DFT results

compound; symmetry; case; functional; work function [eV]
MnNi4 (121); I4/m; MnNi4-terminated, with MnNi4 beneath; r2SCAN meta-GGA; 4.8
InMgY (0001); P-62m; Mg3In2-terminated, with Y3In beneath; r2SCAN meta-GGA; 3.9
BaGe2Mg3 (001); C2/m; Mg-terminated, with Ge beneath; r2SCAN meta-GGA; 4.0
Sr3InO; Pm-3m; (110) surface, ending in 2 Sr over SrInO; r2SCAN+rVV10; 2.7
BaS6Y4 (001); Cmcm; BaS-terminated, with S beneath; r2SCAN meta-GGA; 2.3
CuNiSb2 (0001); P-3m1; terminated by a half-occupied layer of Cu, with Sb beneath; r2SCAN meta-GGA; 4.2
LaMgNi4; F-43m; (111) surface, ending in Ni over La; r2SCAN meta-GGA; 3.3
La2NiIrO6; P21/c; (11-3) surface, ending in O over 3 O; r2SCAN meta-GGA; 4.5
C5Nb5Ti (20-1); C2/m; Nb3C2-terminated, with TiNb2C3 beneath; r2SCAN meta-GGA; 3.9
CuZn3Zr2 (102); Pmm2; CuZn-terminated, with Zr beneath; r2SCAN meta-GGA; 4.0
tungsten aluminum boride MAB phase (110); -; B-terminated, with B beneath; r2SCAN meta-GGA; 4.8
Sc4Ni3Zn; P4/mmm; (101) surface, ending in half a plane of NiZn over 2 Sc; r2SCAN meta-GGA; 3.3
CaAg4; I4/m; (101) surface, ending in half a plane of Ag over Ca; r2SCAN meta-GGA; 2.9
AlTe4Y5 (001); I4/m; AlTe4Y5-terminated, with AlTe4Y5 beneath; r2SCAN+rVV10; 3.2
ORuZr3 (021); Cmcm; terminated by a half-occupied layer of O, with Zr beneath; r2SCAN meta-GGA; 3.8
Cu2HgSnTe2S2; C2; (001) surface, ending in Te over Cu; r2SCAN+rVV10; 5.6